First-principles data

Crystal & Space group & Method & Remark & Result \\
\hline
Ca2AlNbO6 & C2/m & DFT-HSE06 & - & calculated least direct gap 4.90 eV; calculated band gap with spin-orbit coupling 4.79 eV \\
Tl3TmBi2Te6 & C2/m & DFT-HSE06 & 4f levels left out & calculated least direct gap 1.41 eV \\
Cs$_2$CmCl$_8$ & C2/m & DFT-HSE06 & - & calculated least direct gap 0.52 eV \\
AlFrS$_3$ & P2$_1$/c & r²SCAN+rVV10 & - & calculated least direct gap 2.91 eV; calculated band gap with spin-orbit coupling 2.84 eV; calculated least direct gap with spin-orbit coupling 2.91 eV \\
GdIrZn$_4$ & F$\bar{4}$3m & DFT-HSE06 & - & calculated least direct gap 1.26 eV; calculated band gap with spin-orbit coupling 1.00 eV \\
F$_3$Fr & P2$_1$2$_1$2$_1$ & DFT-HSE06 & - & calculated least direct gap 4.21 eV; calculated band gap with spin-orbit coupling 3.97 eV; calculated least direct gap with spin-orbit coupling 3.99 eV \\
Y2MnGe4O12 & Cmme & DFT-HSE06 & - & calculated least direct gap 3.40 eV \\
I$_4$KLiMn & I$\bar{4}$ & DFT-HSE06 & - & calculated least direct gap 4.06 eV; calculated band gap with spin-orbit coupling 3.88 eV \\